Simulation summary

compound, system, theory, electron affinity (EA) [eV]
YOCl, sheet, DFT-PBEsol, 2.29